[r2SCAN+rVV10] MnNiSeS in Pmm2, 3 + 3 superlattice: mean distance from Se to its 4 nearest neighbours = 2.309 Å
[GGA-PBEsol] ordered La2Se1.5S1.5 in Pm, 1 + 1 superlattice: mean distance from Se to its 4 nearest neighbours = 2.983 Å, mean distance from S to its 4 nearest neighbours = 2.960 Å
[r²SCAN] CuInSeS in Pmm2, 1 + 1 superlattice: mean distance from Se to its 4 nearest neighbours = 2.519 Å
[GGA-PBEsol] La2Se3 in P21/m: mean distance from Se to its 4 nearest neighbours = 3.028 Å
[HSE06] Ru2P2SeS in Pc, 2 + 2 superlattice: mean distance from Se to its 4 nearest neighbours = 2.371 Å, mean distance from S to its 4 nearest neighbours = 2.310 Å